First-principles data

Calculations on an O atom (bonded to 1 In and 3 Zn; 3.00 Å from the defect) at interstitial H (charge -1; as a hydroxyl; nearest metals Ga at 2.7 Å, In at 2.8 Å, In at 2.8 Å, Zn at 2.9 Å and In at 2.9 Å) in amorphous InGaZnO4 with LAK on r²SCAN geometries (remark: such values missed their lab check; a learned potential made the glass; it may ionize in a larger cell; metals trap two of the electrons, and in HSE06 such forms are almost never as stable as charge +1) yield a quadrupole coupling C_Q of ¹⁷O of 1.23 MHz.